Computed values

* Mg2SiSe4 (space group Pnma): r2SCAN VB1–VB2 splitting 0.06 eV